Computed values

tetragonal Nb$_{2}$S (space group P4/nmm) | HSE | theoretical bandgap energy: 0.0 eV
rhombohedral TlCu$_{2}$HgBr$_{6}$ (space group R$\bar{3}$) | r2SCAN+rVV10 | theoretical bandgap energy: 0.0 eV
cubic Ca$_{2}$Pt$_{2}$O$_{7}$ (space group Fd$\bar{3}$m) | r²SCAN | theoretical bandgap energy: 0.0 eV
monoclinic Na$_{3}$Np$_{2}$TaN$_{6}$ (space group C2/m) | HSE | theoretical bandgap energy: 0.6 eV
orthorhombic MgHg$_{2}$Te$_{3}$ (space group Cmc2$_{1}$) | GW (G0W0 from r2SCAN) | theoretical bandgap energy: 1.3 eV
rhombohedral Cs$_{2}$LiRh$_{3}$F$_{12}$ (space group R$\bar{3}$m) | r²SCAN | theoretical bandgap energy: 1.6 eV
Mg2Co5ZnB2 (space group P4/mbm) | r²SCAN | theoretical bandgap energy: 0.0 eV
monoclinic Fe$_{2}$Ni$_{3}$Pd$_{2}$ (space group C2/m) | HSE | theoretical bandgap energy: 0.0 eV
rhombohedral PbFe$_{2}$O(BO$_{3}$)$_{2}$ (space group R32) | HSE | theoretical bandgap energy: 4.1 eV
monoclinic ScIrCl$_{6}$ (space group C2) | HSE | theoretical bandgap energy: 3.6 eV
CeRu2SiC (space group Cmcm) | r²SCAN | theoretical bandgap energy: 0.0 eV
cubic bismuth ruthenium oxide (space group Fd$\bar{3}$m) | HSE | theoretical bandgap energy: 0.8 eV
orthorhombic thallium cadmium trichloride (space group Pnma) | HSE | theoretical bandgap energy: 4.0 eV
orthorhombic W$_{2}$PdPt$_{3}$ (space group Pmm2) | r²SCAN | theoretical bandgap energy: 0.0 eV
rhombohedral Li$_{4}$PmTb$_{3}$Te$_{8}$ (space group R$\bar{3}$m) | HSE (remark: 4f levels left out) | theoretical bandgap energy: 1.4 eV
orthorhombic Ra$_{3}$SrS$_{4}$ (space group Cmmm) | HSE | theoretical bandgap energy: 3.2 eV
tetragonal TlBaPaS$_{4}$ (space group I4mm) | HSE | theoretical bandgap energy: 2.1 eV
cubic Fr$_{2}$LaInCl$_{6}$ (space group Fm$\bar{3}$m) | HSE | theoretical bandgap energy: 3.7 eV
orthorhombic ferrous titanate (space group Cmcm) | HSE | theoretical bandgap energy: 2.5 eV
triclinic NiPdF$_{5}$ (space group P$\bar{1}$) | HSE | theoretical bandgap energy: 2.6 eV
trigonal MgPtPuO$_{6}$ (space group P$\bar{3}$1c) | r²SCAN | theoretical bandgap energy: 0.8 eV
tetragonal Cs$_{3}$AgF$_{7}$ (space group P4/mbm) | r²SCAN | theoretical bandgap energy: 0.0 eV
orthorhombic La$_{2}$PdSe$_{3}$ (space group Pnma) | HSE | theoretical bandgap energy: 0.8 eV
trigonal HfP$_{2}$O$_{6}$F$_{2}$ (space group P$\bar{3}$m1) | GW (G0W0 from r2SCAN) | theoretical bandgap energy: 8.4 eV